At the r²SCAN+rVV10 level, Na(110) on TiSi(001) (FeB structure) shows a work of separation of 1.06 J/m², a work of adhesion (at most twice the metal's surface energy) of 0.53 J/m², a contact angle of 0 degrees and a spacing of 2.27 Å.
At the r²SCAN+rVV10 level, Pnnm FeAs2(101) on P4/nmm BaHfN2(001) shows a work of separation of 1.11 J/m², a shortest distance across of 2.09 Å and an interface dipole of 4.55 eV.